First-principles data

When TaAl$_3$ (tantalum trialuminide) [I4/mmm, tetragonal] (D0₂₂ type, tensile loading along [100] superimposed on 4 GPa hydrostatic pressure held fixed, remaining stresses relaxed, stress and strain referred to the pressurized reference state) is calculated with r2SCAN, the smallest Christoffel matrix eigenvalue ρv² over all directions at 10% tensile strain is 54.0 GPa and the smallest Christoffel matrix eigenvalue ρv² over all directions at 12.5% tensile strain is 33.1 GPa.

When Rh$_2$Si [Pnma, orthorhombic] (structure type Co$_2$Si, lattice parameters b < a < c, [010] tensile test under uniaxial stress conditions) is calculated with r2SCAN, the smallest Christoffel matrix eigenvalue ρv² over all directions at 10% tensile strain is 34.5 GPa.

We ran r2SCAN on GeTe (germanium monotelluride) [R3m, rhombohedral] (polar rhombohedral, pulled along [2$\bar{1}$$\bar{1}$3], all other stress components relaxed to zero) and found that its smallest Christoffel matrix eigenvalue ρv² over all directions at 8.8% tensile strain is 2.8 GPa.

We ran r2SCAN on Ru (ruthenium metal) [Fm$\bar{3}$m, cubic] (biaxial tension, ε$_{xx}$ = ε$_{yy}$, σ$_{zz}$ = 0, z ⊥ (110)) (remark: past the first instability in r2SCAN) and found that its stiffness of the softest long-wavelength acoustic mode at 4% biaxial strain is 91.4 GPa, its stiffness of the softest long-wavelength acoustic mode at 8% biaxial strain is 72.4 GPa and its stiffness of the softest long-wavelength acoustic mode at 12% biaxial strain is 51.6 GPa.

We ran r2SCAN on CdTe (cadmium telluride) [F$\bar{4}$3m, cubic] (under (110)[001] shear, all other stress components relaxed) and found that its effective elastic constant of the slowest sound wave at shear strain γ = 24.5% is 0.3 GPa.

We ran r2SCAN on PtAl2 [Fm-3m] (fluorite-type structure, in uniaxial strain normal to (110), lateral lattice held) and found that its smallest Christoffel matrix eigenvalue ρv² over all directions at 12% tensile strain is 20.0 GPa and its smallest Christoffel matrix eigenvalue ρv² over all directions at 15% tensile strain is 14.2 GPa.